Calculated properties

r2SCAN run on Cu2ZnGeTe3S in P1, No. 1, neutral V_Cu defect finished: change in net spin moment caused by a single vacancy = 0.00 Bohr magnetons
r2SCAN run on Rb3CuO2 in P21/c, No. 14, neutral V_O defect finished: change in net spin moment caused by a single vacancy = 0.00 Bohr magnetons